Within r2SCAN with HSE06 band edges, interstitial B in wurtzite BeO (P63mc) (remark: a lower state may be missing; the guest may have taken a host atom's site; a further charge may be stable) is found to have a most positive stable charge of 3 e. Within DD-RSH-CAM, titanium on the cadmium site in zincblende CdS (F-43m, #216) (remark: this method missed its lab check) is found to have a most positive stable charge of 2 e and a lowest value of q among the stable charge states of 0.00 e. Ge on Y's site in cubic Y2O3 (Ia-3) (on the 8a site with 6 O neighbours at a mean 2.28 Å) was studied in DD-RSH-CAM (remark: this method missed its lab check), where its most positive stable charge equals 1 e and its lowest value of q among the stable charge states equals -1 e. Chromium on the magnesium site in MgAl2O4 spinel was studied in DD-RSH-CAM (remark: a charge may not be stable; the carriers may be the host's own; this method missed its lab check), where its most positive stable charge equals 4 e.